formula & space group & functional & formation energy referenced to the P-62m phases of Ca3As2P and Sr3As2P [meV per atom] \\
\hline
SrCa2As2P & Amm2 & DFT (r2SCAN) & 11.07 \\